First-principles data

- CsLiCuP (R3m): DFT (r2SCAN) E_f -0.46 eV per atom
- Sr3PbF8 (I4/mmm): DFT (r2SCAN) ⟨V_Bader⟩(Sr) 16.5 Å³, ⟨V_Bader⟩(Pb) 20.7 Å³, ⟨V_Bader⟩(F) 15.6 Å³
- Sr2YCu3O6 (P4/mmm): r2SCAN+U E_f -2.19 eV per atom
- CaIr5Zn7 (Imm2): DFT (r2SCAN) Vzz at the Ca nucleus 1.30 ×10²¹ V/m², EFG asymmetry (Ca) 0.25, Ca quadrupolar coupling magnitude 1.28 MHz, Ca NQR frequency ν_NQR (highest line) 0.273 MHz